Simulation summary

orthorhombic CaMoO3; HSE06; net magnetization 0.0 μB/atom
Ag3As2 [P-3m1]; r2SCAN+rVV10; heat of formation 0.3 eV/atom
Ti2TaO6 [C2/m, No. 12]; r2SCAN+U; calculated E_gap 0.8 eV
Ti3V2N5 [P2/c, No. 13]; r2SCAN; heat of formation -1.7 eV/atom
ZrFe2Cu [R3m, No. 160]; r2SCAN; maximum magnetic moment on an individual atom 3.16 Bohr magnetons; spontaneous magnetization 0.00 T; Fermi-level spin polarization magnitude 0.00 %; energy of the lowest non-ferromagnetic order relative to the ferromagnetic state -24 meV per magnetic atom
Ru2AgP3 [P42/mmc]; r2SCAN+rVV10; density ρ 7.37 g/cm3; formation energy with respect to competing phases 364 meV/atom; energy of cohesion 4.73 eV/atom; density of states at the Fermi energy 0.32 per eV per atom
Sr3Cu2O4 [P4/mmm, No. 123]; r2SCAN; calculated direct band gap 1.36 eV
Ba3TeS2 [Pnma], (210) surface; r2SCAN; surface energy per unit area 0.3 J m-2
BaB3C2N [C2]; diffusion Monte Carlo on cohesion (with LDA's fixed nodes); E_coh (DMC) 6.38 eV/atom
BiSbF [R-3m, No. 166]; r2SCAN+rVV10; cell volume per atom 26 Å3/atom
CdIn2SnBi4 [I-42m, No. 121], (112) surface plane; r2SCAN+rVV10; surface energy per unit area 0.5 J m-2
Au5BO4 [P-1, No. 2]; r2SCAN; calculated E_gap 0.0 eV